Computed values

| formula | case | functional | remark | result |
|---|---|---|---|---|
| low-density amorphous structure of InGaZnO$_{4}$ at 4.75 grams per cubic centimetre | In atom (bonded to 4 O; 2.71 Å from the defect) at interstitial H (charge -1; as a hydroxyl; nearest metals Zn at 2.5 Å, In at 2.7 Å, In at 2.7 Å, Ga at 2.9 Å and Ga at 3.6 Å) | LAK on r2SCAN geometries | such values missed their lab check, which had only other elements; a learned potential made the glass; it may ionize in a larger cell; metals trap two of the electrons, and in HSE06 such forms are almost never as stable as charge +1 | ¹¹⁵In quadrupole coupling C_Q (eQV_zz/h) -260 MHz |
| amorphous multicomponent oxide with In, Ga and Zn cations in a mole ratio of 10:1:1 | In atom (with a share of the trapped electrons; neighbours O at 2.16, 2.17, 2.35 and 2.48 Å; nearest metal Zn at 2.57 Å; 2.58 Å from the defect) at interstitial H (charge -1; as a hydroxyl; nearest metals In at 2.6 Å, Ga at 2.6 Å, Ga at 2.8 Å, In at 2.8 Å and In at 3.1 Å) | LAK on r2SCAN geometries | such values missed their lab check, which had only other elements; a learned potential made the glass; it may ionize in a larger cell; metals trap two of the electrons, and in HSE06 such forms are almost never as stable as charge +1; includes a lasting rearrangement of the glass | ¹¹⁵In quadrupole coupling C_Q (eQV_zz/h) -392 MHz; η$_{Q}$ 0.29 |
| amorphous multicomponent oxide with In, Ga and Zn cations in a mole ratio of 2:1:2 | In atom (neighbours O at 2.03, 2.19, 2.23, 2.33 and 2.42 Å; H at 1.88 Å; nearest metal Ga at 2.96 Å; 1.88 Å from the defect) at an O vacancy holding one H (charge -1; as H on metal; the missing O was bonded to 3 In and 1 Ga; nearest metals Ga at 1.6 Å, In at 2.2 Å, In at 2.4 Å, In at 2.5 Å and Ga at 3.4 Å) | HSE06 on r2SCAN geometries | such values missed their lab check, which had only other elements; a learned potential made the glass; the structure isn't a minimum in HSE06; it may ionize in a larger cell; metals trap two of the electrons, and in HSE06 such forms are almost never as stable as charge +1 | ¹¹⁵In quadrupole coupling C_Q (eQV_zz/h) -181 MHz; η$_{Q}$ 0.50 |
| amorphous In-Ga-Zn oxide (In:Ga:Zn = 2:1:1) | In atom (bonded to 6 O; 3.84 Å from the defect) at an O vacancy holding two H (charge +2; as one H on metal and a hydroxyl; the missing O was bonded to 2 In and 2 Zn; nearest metals Zn at 1.9 Å, In at 2.2 Å, In at 2.2 Å, Zn at 2.6 Å and Zn at 3.5 Å) | DFT (r2SCAN) | such values missed their lab check, which had only other elements; a learned potential made the glass | ¹¹⁵In quadrupole coupling C_Q (eQV_zz/h) -108 MHz; η$_{Q}$ 0.78 |
| amorphous In-Ga-Zn oxide (In:Ga:Zn = 4:1:1) | In atom (bonded to 5 O; to 6 O without the defect; 2.57 Å from the defect) at an O vacancy (charge +2; the missing O was bonded to 3 In and 1 Zn; nearest metals In at 2.4 Å, In at 2.6 Å, Zn at 2.6 Å, In at 2.7 Å and In at 3.3 Å) | DFT (r2SCAN) | such values missed their lab check, which had only other elements; a learned potential made the glass | ¹¹⁵In quadrupole coupling C_Q (eQV_zz/h) 353 MHz; η$_{Q}$ 0.45 |
| amorphous multicomponent oxide with In, Ga and Zn cations in a mole ratio of 3:1:1 | In atom (bonded to 5 O; 2.63 Å from the defect) at an O vacancy (charge +2; the missing O was bonded to 2 In and 1 Zn; nearest metals In at 2.6 Å, In at 2.6 Å, Zn at 2.9 Å, Ga at 3.1 Å and In at 3.5 Å) | DFT (r2SCAN) | such values missed their lab check, which had only other elements; a learned potential made the glass; includes a lasting rearrangement of the glass | ¹¹⁵In quadrupole coupling C_Q (eQV_zz/h) 414 MHz; η$_{Q}$ 0.14 |
| amorphous In-Ga-O with In:Ga = 2:1 | In atom (bonded to 6 O; 3.70 Å from the defect) at an O vacancy holding one H (charge +1; as H on metal; the missing O was bonded to 1 In and 2 Ga; nearest metals Ga at 2.1 Å, Ga at 2.5 Å, In at 3.1 Å, Ga at 3.2 Å and Ga at 3.6 Å) | LAK on r2SCAN geometries | such values missed their lab check, which had only other elements; a learned potential made the glass | ¹¹⁵In quadrupole coupling C_Q (eQV_zz/h) -124 MHz |
| amorphous multicomponent oxide with In, Ga and Zn cations in a mole ratio of 4:2:3 | In atom (bonded to 5 O; 3.76 Å from the defect) at an O vacancy holding two H (charge +2; as one H on metal and a hydroxyl; the missing O was bonded to 4 In; nearest metals In at 2.1 Å, In at 2.3 Å, In at 2.6 Å, In at 2.6 Å and In at 3.3 Å) | DFT (r2SCAN) | such values missed their lab check, which had only other elements; a learned potential made the glass | ¹¹⁵In quadrupole coupling C_Q (eQV_zz/h) -258 MHz; η$_{Q}$ 0.65 |
| amorphous multicomponent oxide with In, Ga and Zn cations in a mole ratio of 1:2:1 | In atom (bonded to 6 O; 2.46 Å from the defect) at interstitial H (charge -1; as a hydroxyl; nearest metals Ga at 2.3 Å, In at 2.5 Å, Ga at 2.6 Å, In at 2.8 Å and Ga at 2.9 Å) | DFT (r2SCAN) | such values missed their lab check, which had only other elements; a learned potential made the glass; it may ionize in a larger cell; metals trap two of the electrons, and in HSE06 such forms are almost never as stable as charge +1; includes a lasting rearrangement of the glass | ¹¹⁵In quadrupole coupling C_Q (eQV_zz/h) 215 MHz; η$_{Q}$ 0.40 |
| amorphous multicomponent oxide with In, Ga and Zn cations in a mole ratio of 3:1:2 | In atom (bonded to 6 O; 3.55 Å from the defect) at an O vacancy holding one H (charge -1; as H on metal; the missing O was bonded to 2 In, 1 Ga and 1 Zn; nearest metals Zn at 1.9 Å, Ga at 2.0 Å, In at 2.1 Å, In at 2.4 Å and Ga at 3.4 Å) | HSE06 on r2SCAN geometries | such values missed their lab check, which had only other elements; a learned potential made the glass; it may ionize in a larger cell; metals trap two of the electrons, and in HSE06 such forms are almost never as stable as charge +1 | ¹¹⁵In quadrupole coupling C_Q (eQV_zz/h) 207 MHz |
| amorphous In-Ga oxide (In:Ga = 3:1) | In atom (bonded to 6 O at 2.11 to 2.43 Å), defect-free, quenched sample 1 | DFT (r2SCAN) | such values missed their lab check, which had only other elements; a learned potential made the glass; the sign means little, as η is near 1 | ¹¹⁵In quadrupole coupling C_Q (eQV_zz/h) -187 MHz; η$_{Q}$ 0.98 |
| amorphous In-Zn-O with In:Zn = 2:1 | In atom (neighbours O at 2.06, 2.15, 2.17, 2.37 and 2.44 Å; H at 1.81 Å; nearest metal Zn at 3.13 Å; 1.81 Å from the defect) at an O vacancy holding two H (charge 0; as two H on metals; the missing O was bonded to 4 In; nearest metals In at 2.1 Å, In at 2.2 Å, In at 2.7 Å, In at 3.0 Å and In at 3.5 Å) | DFT (r2SCAN) | such values missed their lab check, which had only other elements; a learned potential made the glass; the structure isn't a minimum in HSE06 | ¹¹⁵In quadrupole coupling C_Q (eQV_zz/h) 378 MHz; η$_{Q}$ 0.81 |
| amorphous multicomponent oxide with In, Ga and Zn cations in a mole ratio of 1:3:2 | In atom (bonded to 5 O; 2.97 Å from the defect) at an O vacancy (charge +2; the missing O was bonded to 2 In and 1 Ga; nearest metals Ga at 2.0 Å, Ga at 2.4 Å, In at 2.4 Å, In at 3.0 Å and Ga at 3.0 Å) | DFT (r2SCAN) | such values missed their lab check, which had only other elements; a learned potential made the glass; includes a lasting rearrangement of the glass | ¹¹⁵In quadrupole coupling C_Q (eQV_zz/h) -187 MHz; η$_{Q}$ 0.57 |
| amorphous In-Ga-Zn oxide (In:Ga:Zn = 1:1:2) | In atom (bonded to 5 O at 2.04 to 2.20 Å) (the lower in coupling of 2 such), defect-free, quenched sample 5 | r2SCAN with semicore states | such values missed their lab check, which had only other elements; a learned potential made the glass | ¹¹⁵In quadrupole coupling C_Q (eQV_zz/h) -248 MHz |
| amorphous In-Zn-O with In:Zn = 1:1 | In atom (bonded to 4 O at 1.99 to 2.21 Å), quenched structure 1, no defects | LAK on r2SCAN geometries | such values missed their lab check, which had only other elements; a learned potential made the glass | ¹¹⁵In quadrupole coupling C_Q (eQV_zz/h) -436 MHz |
| amorphous In-Zn oxide (In:Zn = 5:1) | In atom (bonded to 5 O; 3.69 Å from the defect) at an O vacancy (charge +2; the missing O was bonded to 1 In and 2 Zn; nearest metals In at 2.4 Å, Zn at 2.4 Å, Zn at 2.7 Å, In at 3.6 Å and In at 3.7 Å) | DFT (r2SCAN) | such values missed their lab check, which had only other elements; a learned potential made the glass | ¹¹⁵In quadrupole coupling C_Q (eQV_zz/h) 179 MHz; η$_{Q}$ 0.65 |